| Crystal | Functional | Result |
|---|---|---|
| Pmc21 InGaN2(010) [wurtzite (10-10)] on P63/mmc WSe2(0001) | r2SCAN+rVV10 with HSE06 band edges | valence band offset of InGaN2 with respect to WSe2 -0.721 eV; conduction band offset of InGaN2 with respect to WSe2 -0.542 eV |
| trigonal Mg3Nb6O11(11-20)/cubic cadmium selenide (110) interface | r2SCAN+rVV10 with HSE06 band edges | valence band offset of Mg3Nb6O11 with respect to CdSe 1.56 eV; conduction band offset of Mg3Nb6O11 with respect to CdSe 1.35 eV |